Simulation summary

ordered Ge₁.₅Si₁.₅C₂ [R3m], under 2 GPa pressure by GFN1-xTB (tight binding) (remark: doubtful: it relaxed to a cell whose proportions differ from the given one's by over 8%) → average volume per atom 14.1 Å3/atom